Calculated properties

a Si dangling bond (backed by three O) near the interface of SiO2 on Si(111), 4.8 Å into the amorphous SiO2 from interface 2, total charge 0, reaction: Si• + H2 → Si-H + H | r2SCAN+rVV10 + transition-state theory with a kT/h prefactor (remark: one path at one site in one model; the same calculation in HSE06 missed its lab check) | log10 of the zero-point-energy-corrected forward reaction frequency in Hz (s⁻¹) at 125 °C 10.1 | log10 of the zero-point-energy-corrected forward reaction frequency in Hz (s⁻¹) at 400 °C 11.5
a Si dangling bond (backed by two O and one Si) near the interface of SiO2 on Si0.75Ge0.25(110) strained to Si, 1.4 Å into the amorphous SiO2 from interface 1, total charge 0, reaction: Si-H → H in one of that atom's back bonds | RPBE + transition-state theory with a kT/h prefactor (remark: one path at one site in one model; the bonds that change differ from those named; a lower spin state wasn't relaxed; the same calculation in HSE06 missed its lab check) | log10 of the zero-point-energy-corrected forward reaction frequency in Hz (s⁻¹) at 125 °C -17.9 | log10 of the zero-point-energy-corrected forward reaction frequency in Hz (s⁻¹) at 400 °C -5.1 | log10 of the ZPE-corrected reverse rate constant in s⁻¹ at 125 °C 2.0 | log10 of the ZPE-corrected reverse rate constant in s⁻¹ at 400 °C 6.7
a Si dangling bond (backed by three O) near the interface of SiO2 on the polar faces of 4H-SiC, 4.6 Å into the amorphous SiO2 from interface 1, the Si face, (0001), of 4H-SiC against SiO2, total charge 0, reaction: Si• + H2 → Si-H + H | RPBE + transition-state theory with a kT/h prefactor (remark: one path at one site in one model; the same calculation in HSE06 missed its lab check) | log10 of the zero-point-energy-corrected forward reaction frequency in Hz (s⁻¹) at 125 °C 7.1 | log10 of the zero-point-energy-corrected forward reaction frequency in Hz (s⁻¹) at 400 °C 9.7
oxygen vacancy near the a-HfO₂/a-InGaZn₄O₇ interface, 6.7 Å into the amorphous InGaZn4O7 from interface 1, total charge +1, reaction: H in the O vacancy → the vacancy + H on a nearby anion | HISS + transition-state theory with a kT/h prefactor (remark: one path at one site in one model; not checked against measurements) | log10 of the zero-point-energy-corrected forward reaction frequency in Hz (s⁻¹) at 125 °C -2.0 | log10 of the zero-point-energy-corrected forward reaction frequency in Hz (s⁻¹) at 400 °C 4.3
N vacancy near the interface of Si₃N₄ on polar GaN surfaces, 1.5 Å into the amorphous Si3N4 from interface 1, the Ga face, (0001), of GaN against Si3N4, total charge +1, reaction: the N vacancy + H2 → 2 H on its cations | HSE06 + transition-state theory with a kT/h prefactor (remark: one path at one site in one model; the bonds that change differ from those named; not checked against measurements) | log10 of the zero-point-energy-corrected forward reaction frequency in Hz (s⁻¹) at 125 °C 6.1 | log10 of the zero-point-energy-corrected forward reaction frequency in Hz (s⁻¹) at 400 °C 9.1 | log10 of the ZPE-corrected reverse rate constant in s⁻¹ at 125 °C 1.3 | log10 of the ZPE-corrected reverse rate constant in s⁻¹ at 400 °C 6.3
Si(001) surface covered with Si₄O₅N₂, Si dangling bond (backed by three Si, a centre of the Pb family) near the interface, 0.9 Å into the Si from interface 1, total charge +1, reaction: Si-H + H on an anion → bare Si + H2 | r2SCAN + transition-state theory with a kT/h prefactor (remark: one path at one site in one model; the H2 is bound to the site; the same calculation in HSE06 missed its lab check) | log10 of the zero-point-energy-corrected forward reaction frequency in Hz (s⁻¹) at 125 °C 2.5 | log10 of the zero-point-energy-corrected forward reaction frequency in Hz (s⁻¹) at 400 °C 7.0 | log10 of the ZPE-corrected reverse rate constant in s⁻¹ at 125 °C 10.1 | log10 of the ZPE-corrected reverse rate constant in s⁻¹ at 400 °C 11.5
intact Al–O bond near the amorphous Al₂O₃/amorphous InGaZn₄O₇ interface, 1.3 Å into the amorphous Al2O3 from interface 2, total charge 0, reaction: Al-O + H2 → Al-H + H-O | RPBE + transition-state theory with a kT/h prefactor (remark: one path at one site in one model; more than one step, with one saddle converged; not checked against measurements) | log10 of the zero-point-energy-corrected forward reaction frequency in Hz (s⁻¹) at 125 °C -20.3 | log10 of the zero-point-energy-corrected forward reaction frequency in Hz (s⁻¹) at 400 °C -6.5 | log10 of the ZPE-corrected reverse rate constant in s⁻¹ at 125 °C 7.2 | log10 of the ZPE-corrected reverse rate constant in s⁻¹ at 400 °C 9.7
an O vacancy near the interface of amorphous Al2O3 on amorphous InGa3Zn2O8, 1.3 Å into the amorphous Al2O3 from interface 2, total charge +1, reaction: H in the O vacancy → the vacancy + H on a nearby anion | r2SCAN + transition-state theory with a kT/h prefactor (remark: one path at one site in one model; not checked against measurements) | log10 of the zero-point-energy-corrected forward reaction frequency in Hz (s⁻¹) at 125 °C -10.3 | log10 of the zero-point-energy-corrected forward reaction frequency in Hz (s⁻¹) at 400 °C -0.6 | log10 of the ZPE-corrected reverse rate constant in s⁻¹ at 125 °C 5.2 | log10 of the ZPE-corrected reverse rate constant in s⁻¹ at 400 °C 8.6
Si dangling orbital (•Si≡Ge2Si) in the near-interface region of HfO₂/SiO₂ on (001)-oriented Si₀.₇₅Ge₀.₂₅ strained to the Si lattice, 0.6 Å into the Si0.75Ge0.25 from interface 4, the lower (001) face of Si0.75Ge0.25 against SiO2, total charge 0, reaction: Si• + NH3 → Si-NH2 + H | LC-ωPBE + transition-state theory with a kT/h prefactor (remark: one path at one site in one model; the bonds that change differ from those named; the released atom ends up bonded, not free; not checked against measurements) | log10 of the zero-point-energy-corrected forward reaction frequency in Hz (s⁻¹) at 125 °C -2.7 | log10 of the zero-point-energy-corrected forward reaction frequency in Hz (s⁻¹) at 400 °C 3.9 | log10 of the ZPE-corrected reverse rate constant in s⁻¹ at 125 °C 5.3 | log10 of the ZPE-corrected reverse rate constant in s⁻¹ at 400 °C 8.7
threefold-coordinated Si atom with one dangling bond and three Si neighbours, near the interface between HfSiO₄ and Si(001), 0.6 Å into the Si from interface 1, the upper (001) face of Si against HfSiO4, total charge 0, reaction: Si• + H2 → Si-H + H | HISS + transition-state theory with a kT/h prefactor (remark: one path at one site in one model; the released atom ends up bonded, not free; the same calculation in HSE06 missed its lab check) | log10 of the zero-point-energy-corrected forward reaction frequency in Hz (s⁻¹) at 125 °C 1.1 | log10 of the zero-point-energy-corrected forward reaction frequency in Hz (s⁻¹) at 400 °C 6.1
a regular Zn-O bond near the interface of amorphous SiO2 on amorphous InGaZnO4, 0.6 Å into the amorphous SiO2 from interface 1, total charge 0, reaction: among the atoms of Zn-O + NH3, a step that breaks In-O, In-O, Zn-O, Zn-O, Zn-O, Si-N and N-H and forms In-O, Zn-N, Zn-O, Zn-N and O-H | RPBE + transition-state theory with a kT/h prefactor (remark: one path at one site in one model; a more direct path may be much lower; may include a change elsewhere in the stack; not checked against measurements) | log10 of the zero-point-energy-corrected forward reaction frequency in Hz (s⁻¹) at 125 °C -43.7 | log10 of the zero-point-energy-corrected forward reaction frequency in Hz (s⁻¹) at 400 °C -20.3 | log10 of the ZPE-corrected reverse rate constant in s⁻¹ at 125 °C -9.7 | log10 of the ZPE-corrected reverse rate constant in s⁻¹ at 400 °C -0.2
an Al dangling bond (backed by three N) near the interface of Si3N4 on the polar faces of Al0.25Ga0.75N, 0.7 Å into the Al0.25Ga0.75N from interface 1, the metal face, (0001), of Al0.25Ga0.75N against Si3N4, total charge 0, reaction: Al• + H2 → Al-H + H | r2SCAN + transition-state theory with a kT/h prefactor (remark: one path at one site in one model; the H2 is bound to the site; the released atom ends up bonded, not free; not checked against measurements) | log10 of the zero-point-energy-corrected forward reaction frequency in Hz (s⁻¹) at 125 °C 7.1 | log10 of the zero-point-energy-corrected forward reaction frequency in Hz (s⁻¹) at 400 °C 9.7 | log10 of the ZPE-corrected reverse rate constant in s⁻¹ at 125 °C 0.0 | log10 of the ZPE-corrected reverse rate constant in s⁻¹ at 400 °C 5.5
an O vacancy near the interface of amorphous HfO2 on amorphous InGa3Zn2O8, 5.8 Å into the amorphous HfO2 from interface 1, total charge +1, reaction: H in the O vacancy → the vacancy + H on a nearby anion | HISS + transition-state theory with a kT/h prefactor (remark: one path at one site in one model; may include a change elsewhere in the stack; not checked against measurements) | log10 of the zero-point-energy-corrected forward reaction frequency in Hz (s⁻¹) at 125 °C -22.1 | log10 of the zero-point-energy-corrected forward reaction frequency in Hz (s⁻¹) at 400 °C -7.5
Ge3≡Ge• dangling bond near the GeO₂/Ge(001) interface, model 2, 0.2 Å into the Ge from interface 2, total charge 0, reaction: Ge• + H2 → Ge-H + H | r2SCAN + transition-state theory with a kT/h prefactor (remark: one path at one site in one model; the released atom ends up bonded, not free; not checked against measurements) | log10 of the zero-point-energy-corrected forward reaction frequency in Hz (s⁻¹) at 125 °C -3.0 | log10 of the zero-point-energy-corrected forward reaction frequency in Hz (s⁻¹) at 400 °C 3.7 | log10 of the ZPE-corrected reverse rate constant in s⁻¹ at 125 °C -0.9 | log10 of the ZPE-corrected reverse rate constant in s⁻¹ at 400 °C 5.0